PET-OMat-S+D3(BJ) (machine-learned potential) run on CdHgCu4Si2Se8 [Pm] finished: minimum optical phonon frequency ω_min at the Γ point (imaginary modes negative) = 24.01 cm⁻¹
DFT-r2SCAN run on K3W4O12 [Im-3m], -1% uniaxial strain along [001] finished: near-Fermi-level density of states (DOS, window half-width ≈ 0.4 eV) = 0.173 states/eV per atom
DFT-PBEsol run on Ti3Mo2Cu5 [P3m1] finished: E_f = 0.16 eV/atom
SevenNet-l3i5 (machine-learned potential) run on TaNb2CN2 [Cm] finished: minimum optical phonon frequency ω_min at the Γ point (imaginary modes negative) = 141.5 cm⁻¹
PBE0@PBE run on HfZrS2Se2, 2D sheet, +1.5% in-plane biaxial strain finished: calculated minimum direct band gap = 2.554 eV
DFT-PBE run on Zr3GeO8 [Cmmm] (remark: doubtful: it includes the strain energy of another functional's geometry) finished: E_f = -2.84 eV/atom
DFT-PBEsol run on CaAl2HfO6 [I-42m] finished: electron effective mass m* = 1.03 m₀
DFT-PBE run on NiO [Fm-3m] (remark: not the ground state) finished: net spin moment = 0.89 μB per atom